As measured, unstrained ZnTe (zincblende, F-43m) has a hole mass of 0.65 m_e (300 K). ZnTe [F-43m, cubic] ((001)-plane biaxial strain: +1.2%) was studied in PBE, where its hole eff. mass (directional harmonic avg.) equals 0.170 mₑ, its strain energy equals 1.456 meV/atom and its average in-plane normal stress (+ tensile, − compressive) equals 0.702 GPa.
Within GLLB-SC, Sr2HfTiO6 [I4/m] (+3.6% biaxial strain in the (001) plane) (remark: doubtful) is found to have a hole eff. mass (directional harmonic avg.) of 1.903 mₑ.
Within r2SCAN, La<sub>4</sub>Y<sub>2</sub>O<sub>9</sub> [C2/m, monoclinic] ((001)-plane biaxial strain: -0.75%) is found to have a hole eff. mass (directional harmonic avg.) of 1.856 mₑ, a strain energy of 1.510 meV/atom and an average in-plane normal stress (+ tensile, − compressive) of -1.884 GPa.
Within PBEsol+SOC, Al4PAs3 [Amm2] (on the lattice of Ga4PAs3) is found to have a hole eff. mass (directional harmonic avg.) of 0.234 mₑ.
BaSrZrTiO6 [Pmm2] was studied in PBEsol, where its hole eff. mass (directional harmonic avg.) equals 1.300 mₑ.
Within BLYP, SiGe<sub>5</sub>N<sub>8</sub> [Pm, monoclinic] ((010)-plane biaxial strain: +1.5%) (remark: doubtful) is found to have a hole eff. mass (directional harmonic avg.) of 3.101 mₑ.
Within PBEsol, BN [Fmm2, orthorhombic] is found to have a hole eff. mass (directional harmonic avg.) of 0.918 mₑ.
GeO<sub>2</sub> [P6<sub>3</sub>/mmc, hexagonal] was studied in PBE (remark: doubtful), where its hole eff. mass (directional harmonic avg.) equals 2.115 mₑ.